Computed values

Nd2Ta2O7Cl2 (C2/m) by r2SCAN => bulk modulus 141 GPa